Computed values

r2SCAN+rVV10 run on SiH₃ over a complete fcc-hollow H adlayer on Ru(0001), molecular adsorbate, areal density 0.99 nm⁻² (remark: a bond of the surface opens) finished: shortest Si-Ru bond length between adsorbate and surface = 2.42 Å, shortest Si-H bond length between adsorbate and surface = 1.71 Å, shortest H-Ru bond length between adsorbate and surface = 1.67 Å, largest change in Si-H bond length on adsorption = 0.222 Å
rev-vdW-DF2 run on SiHCl₂ on the Ru/Si-terminated CsCl-type RuSi(110) surface finished: minimum adsorbate–surface Si–Ru distance = 2.37 Å, minimum adsorbate–surface H–Ru distance = 1.71 Å, Cl–Si bond length in the adsorbate = 2.09 Å, Si–H bond length in the adsorbate = 1.76 Å